r²SCAN gives tetragonal CaPd2Al4 (P4_2/mnm) a mean Bader charge (Ca) of 1.40 e, a mean Bader charge (Pd) of -2.90 e and a mean Bader charge (Al) of 1.10 e.
r²SCAN gives monoclinic IrZnSn4 (C2/m) a mean Bader charge (Ir) of -1.23 e, a mean Bader charge (Zn) of 0.26 e and a mean Bader charge (Sn) of 0.24 e.
r²SCAN+rVV10 gives monoclinic Ba6RhP2I3 (C2/m) an electron mass (at 12° from [10−1]) of 1.1 m_e, an electron mass (at 8° from [101]) of 1.4 m_e and an electron mass (along b) of 1.6 m_e.
r²SCAN gives trigonal Sc3Cu2Au (P-3m1) a unscreened plasma energy of free electrons of 4.38 eV, a least unscreened plasma energy over polarisations of 4.28 eV, a lowest plasmon of 12.65 eV, a plasmonic quality −ε1/ε2 at 633 nm of 0.53, a sunlight absorbed by an opaque piece of 41 % and a daylight through a 10 nm film of 58 %.
r²SCAN+rVV10 gives monoclinic PbEuI4 (P2/m) an electron mass within layers of 0.42 m_e, an electron density of states mass of 0.93 m_e, an effective density of conduction states at 300 K of 2.2e+19 per cm³, a distance to the next conduction band of its spin of 0.43 eV, a distance to the conduction bottom of the other spin of 0.03 eV and a hole mass of 30 m_e.
r²SCAN predicts that orthorhombic Cu2NpIrO8 (Cmmm) has a nearest neighbours (Ir–O) of 1.88 Å, a nearest neighbours (Cu–O) of 1.95 Å and a nearest neighbours (Np–O) of 1.95 Å.
r²SCAN predicts that orthorhombic InGa2 (Imma) has a nearest neighbours (Ga–Ga) of 2.59 Å and a nearest neighbours (In–Ga) of 3.09 Å.
r²SCAN gives tetragonal Sr2MgPt3Si4 (P-4m2) a states at Fermi level with spin-orbit coupling of 0.39 per eV per atom.
r²SCAN predicts that orthorhombic Rh7Sn3B2 (Cmmm) has a states at the Fermi level of 0.33 per eV per atom.
r²SCAN gives NiPd3Te2 (Ibam) an interband ε2 (3 eV) of 10 and an interband ε2 (5 eV) of 6.4.
r²SCAN predicts that orthorhombic PdPt2B (Cmcm) has a states at Fermi level with spin-orbit coupling of 0.42 per eV per atom.
r²SCAN+rVV10 gives LaTh3Bi4 (Cmmm) an absorption of a small sphere in water (400 to 700 nm) of 8.5 μm²/μm³ and an absorption of a small sphere in water (700 to 1350 nm) of 12 μm²/μm³.
r²SCAN+U gives tetragonal TlAgCu2F8 (I422) a field gradient Vzz (Tl) of 3.08 ×10²¹ V/m², a field gradient's asymmetry (Tl) of 0.00, a field gradient Vzz (Ag) of 3.67 ×10²¹ V/m², a field gradient's asymmetry (Ag) of 0.00, a field gradient Vzz (Cu) of -16.7 ×10²¹ V/m² and a field gradient's asymmetry (Cu) of 0.06.
HSE06 gives Na2CeCu2S4 (C2/m) a calculated band gap of 1.30 eV.
r²SCAN predicts that rhombohedral LaY2Ag2Al7 (R-3m) has a reflectance (450 nm) of 56 %, a reflectance (550 nm) of 59 %, a reflectance (633 nm) of 59 % and a reflectance (650 nm) of 60 %.
r²SCAN+rVV10 predicts that hexagonal CaAs (P6_3/mmc) has an electrons per atom (filled shells, As 4s) of 1.8, a band centre from the Fermi level (filled shells, As 4s) of -10.02 eV, an electrons per atom (filled shells, As 4p) of 4.4 and a band centre from the Fermi level (filled shells, As 4p) of -1.88 eV.
r²SCAN predicts that monoclinic Ba2Ca2Ni3C5 (C2/m) has an absorption of a small sphere in water (400 to 700 nm) of 19 μm²/μm³ and an absorption of a small sphere in water (700 to 1350 nm) of 7.5 μm²/μm³.
r²SCAN+U predicts that monoclinic Na2Mn3Cl8 (C2/m) has an electron density of states mass of 6.6 m_e, an effective density of conduction states at 300 K of 4.3e+20 per cm³, a distance to the next conduction band of its spin of 0.04 eV, a hole mass of 14 m_e, a hole density of states mass of 8.2 m_e and an effective density of valence states at 300 K of 5.9e+20 per cm³.
r²SCAN gives monoclinic Y6N3SeS2 (C2/m) a permittivity at 633 nm (ε1) of -2.0 and a permittivity at 633 nm (ε2) of 4.5.
r²SCAN gives rhombohedral Ba2Pd3Au (R-3m) a mean Bader charge (Ba) of 1.18 e, a mean Bader charge (Pd) of -0.55 e and a mean Bader charge (Au) of -0.71 e.
r²SCAN+rVV10 predicts that tetragonal Sr6Sb3O2 (I4/mmm) has a resistivity times mean free path along worst axis of 122 ×10⁻¹⁶ Ω m².
r²SCAN+rVV10 predicts that TiSbS3 (Pnma) has an elastic constant (C11) of 55.8 GPa, an elastic constant (C12) of 28.6 GPa, an elastic constant (C13) of 25.6 GPa, an elastic constant (C22) of 122 GPa, an elastic constant (C23) of 17.8 GPa and an elastic constant (C33) of 54.2 GPa.
r²SCAN gives Ni5Pd (Pmmn) a magnetisation of 0.72 T and a spin polarisation at Fermi level of -79 %.
r²SCAN+rVV10 predicts that orthorhombic Rb2NaVS4 (Fddd) has a calculated least direct gap of 1.91 eV.